crystal & space group & case & theory & remark & result \\
\hline
single Sr atom inserted into an organosilicate glass network (SiCOH) with a 2:3 ratio of methyl groups to Si atoms & - & defect charge +2, E$_{F}$ at mid-gap, mean over cells (lowest-energy site in each) & PBEsol on r2SCAN geometries & not checked against measurements; the glass is a bond-switching model & solution energy referenced to bulk Sr -1.21 eV; solution energy with a gas-phase Sr atom as reference -3.02 eV \\
α-cristobalite SiO2(101) with 4.9 single silanols per nm² & - & reaction O-SiMe3* + H2O2 → O-SiMe2(OMe)* + H2O (oxidant's insertion; following O-H* + SiMe3(NMe2) → O-SiMe3* + HNMe2; the grafted Si is bonded to one O of the surface), 1.63 nm² cell & r2SCAN+rVV10 & - & transition-state interatomic distance of the Si–O bond made in the reaction 1.85 angstrom; transition-state interatomic distance of the C–O bond made in the reaction 2.16 angstrom; transition-state interatomic distance of the H–O bond made in the reaction 2.02 angstrom; d(Si–C) at the TS (bond cleaved) 2.13 angstrom; d(O–O) at the TS (bond cleaved) 1.81 angstrom; d(O–H) at the TS (bond cleaved) 1.00 angstrom \\
formation of cyclo[C(CCH)CCHCHCH]* and H* from cyclo[C(CHCH)CCHCHCH]* on the Ir(211) facet & - & - & r2SCAN+rVV10//rev-vdW-DF2 & not checked against measurements & energy of reaction with all species adsorbed separately -0.49 eV \\
SiC & No. 216 & under [110] uniaxial tensile stress & r²SCAN & on a k-mesh that may miss the band edges & computed energy gap E$_{g}$ at tensile strain ε = 27.5% 0.00 eV; computed energy gap E$_{g}$ at tensile strain ε = 30% 0.00 eV; computed energy gap E$_{g}$ at tensile strain ε = 32.5% 0.00 eV; computed energy gap E$_{g}$ at tensile strain ε = 35% 0.00 eV; computed energy gap E$_{g}$ at tensile strain ε = 37.5% 0.00 eV \\
the gas-phase dissociative electron attachment e⁻ + Zr(CH2tBu)Cl3 → ZrCl3⁻ + CH2tBu & - & - & r2SCAN-D4//ωB97X-D3(BJ) & not checked against measurements; a ground state's spin is unsure & thermodynamic threshold energy at 0 K 1.43 eV \\
gas-phase reaction YCp2Br → YCp2 + Br & - & - & a collision-limit estimate on ωB97M(2)//PBE0-D3(BJ) & not checked against measurements & common logarithm of an upper bound on the high-pressure-limit rate constant in s⁻¹ at 200 °C -34.3; common logarithm of an upper bound on the high-pressure-limit rate constant in s⁻¹ at 300 °C -25.2; common logarithm of an upper bound on the high-pressure-limit rate constant in s⁻¹ at 400 °C -18.8 \\
aqueous oxidation of the Si-Si bond of SiH2(OH)-SiH2CH3 (a cluster model of carbon-doped silicon) by HO2⁻ & - & stepwise oxidative pathway, 1 M etchant, 3 added explicit waters & ωB97M-V/C-PCM//B3LYP-D4 & this method missed its lab check & ΔG(separated reactants → reactant complex) at 25 °C -12.6 kJ mol⁻¹; ΔG‡(TS1) vs. separated reactants (Si–O formation, 25 °C) 16.4 kJ mol⁻¹; Gibbs free energy change for forming the intermediate adduct from the separated reactants at 25 °C -4.5 kJ mol⁻¹; G$_{rel}$ of TS2 (Si–O formation + Si–Si scission + O–O scission + H transfer, 25 °C, zero at isolated reactants) 20.4 kJ mol⁻¹; relative Gibbs energy of the post-reaction complex (25 °C, separated reactants as zero) -565.4 kJ mol⁻¹ \\
amorphous Al$_{2}$O$_{3}$ with 7.2 OH groups/nm² & - & C atom (in a molecule with no bond to the surface; bonded to H and 2 C; one of 2 alike) of intact adsorbed thiophene, adsorbate coverage of 0.90 per nm² & HSE06 ΔSCF on r2SCAN+rVV10 geometries & its lab check passed, but had no case like this; one small patch, and a learned potential made the glass; the surface is metastable, as it has a lower form; a bond of the surface opens & binding energy E$_{b}$ of the carbon 1s level with respect to the vacuum level of the surface without adsorbates (calibrated to one measured line) 289.65 eV \\
monoclinic HfO2 & P21/c & vacancy of O next to a vacancy of O, charge +1, spin 1/2, on the O site with 4 Hf at a mean 2.20 Å and the O site with 3 Hf at a mean 2.08 Å, about C1 symmetry, nucleus: Hf with 7 O at 2.04 to 2.25 Å, 3.39 Å from the atom with the most spin & HSE & hardly checked against measurements for such a metal; the orbital term is left out, and may be large; the isotropic part lacks core polarization & A$_{iso}$(¹⁷⁷Hf) 10.7 MHz; ¹⁷⁷Hf dipolar HFC A$_{dip}$ (A∥ = A$_{iso}$ + 2A_dip) 0.29 MHz \\
missing zinc atom with added H near the interface of amorphous HfO$_{2}$ on amorphous InGaZn$_{4}$O$_{7}$ & - & 2.2 Å deep in a-InGaZn$_{4}$O$_{7}$, measured from interface 1 & r²SCAN & one site in one model; the glass itself may hold the carrier; the passivant doesn't stay bonded at the defect; the defect moves or rebonds away from this site; includes a wider rearrangement of the stack; its depth differs with its charge; the same calculation in HSE06 missed its lab check & +2/-1 CTL referenced to the VBM of amorphous InGaZn$_{4}$O$_{7}$ 0.40 eV \\
AlMeCl2 adsorbed on bare Ru(0001) & - & coverage 0.99 per nm², intact & r2SCAN+rVV10 & at best metastable, as a reacted form is lower in r2SCAN+rVV10 & slab deformation energy 0.10 eV; adsorbate preparation energy 1.66 eV; ΔE$_{int}$ of the deformed adsorbate and slab -4.32 eV; nonlocal dispersion component of E$_{ads}$ -0.55 eV \\
tetragonal (P42/nmc) ZrO2 with La on 6.25% of the cation sites and Nb on 6.25% of the cation sites & - & clamped to the polar phase's (001) plane at -2% biaxial strain, in its own lowest orientation, one quasi-random Zr28La2Nb2O64 cell & r2SCAN+rVV10 & not checked against measurements & average ion-clamped dielectric constant ε$_{∞}$ 5.13 \\
Ta$_{3}$AlC$_{2}$ MAX phase & - & geometry optimized at the r²SCAN level & HSE & this method found a gap on its coarse mesh, which may be false & ballistic conductance per unit area across the (0001) plane 0.0730 ×10¹⁵ S/m²; ballistic conductance per unit area across the (10-10) plane 0.0891 ×10¹⁵ S/m²; ballistic conductance per unit area across the (11-20) plane 0.0899 ×10¹⁵ S/m²; ballistic conductance per unit area across the (10-11) plane 0.0889 ×10¹⁵ S/m² \\
the reaction Ni(CH2CHCH2)* → Ni* + CH2CHCH2* on Si-terminated NiSi2(111) & - & - & RPBE//rev-vdW-DF2 & this method puts whole depositions too far uphill & energy of reaction with all species adsorbed separately 0.30 eV \\
TiSi & Pnma & Ti on Si's site & r²SCAN & - & point-defect relaxation volume from a 96-site supercell calculation 7.7 Å³; Bader charge of the Ti antisite atom 0.44 e; Ti antisite magnetic moment 0.80 Bohr magnetons \\
bare W(110) slab & - & HfCl4 adsorbed on a full inhibitor layer of CF3COOH (bound by CF3COOH → C2OF3* + O* + ½ H2; 3.4 per nm²), less one molecule per cell,, 1.48 nm² surface unit cell, gas-phase pressure of 10 Pa & transition-state theory on r2SCAN+rVV10 & not checked against measurements; with estimated vibrations & log10(equilibrium coverage) of the molecularly adsorbed species at 250 °C, as a fraction of sites and with reactions neglected -0.2 \\